DFT results

| crystal | symmetry | system | theory | result |
|---|---|---|---|---|
| tetragonal MgPd4Cd3 | No. 139 | - | r2SCAN meta-GGA | net magnetic moment 0.00 μB per atom |
| triclinic Mg21Ta10N30 | No. 2 | - | r2SCAN meta-GGA | bulk modulus 176 GPa |
| monoclinic Mg6FeRh3B20 | No. 6 | (011) facet | r2SCAN meta-GGA | surface energy 1.84 J/m² |
| ScHf8Zr12Nb6N27 | Fm-3m | neutral N vacancy, N-rich | r2SCAN meta-GGA | formation energy 0.34 eV |